Calculated properties

formula & space group & functional & result \\
\hline
Y$_2$Ti$_2$Si$_3$ & P2$_1$/m, #11 & r²SCAN & magnetization M 0.0 μB per atom \\
Li$_5$Cd$_2$In$_2$Bi$_5$ & C2/m, #12 & r2SCAN+rVV10 & ρ 6.53 g cm⁻³; energy above the convex hull of competing phases 60 meV/atom; atomisation energy per atom 2.32 eV/atom; total DOS at the Fermi energy 0.04 per eV per atom \\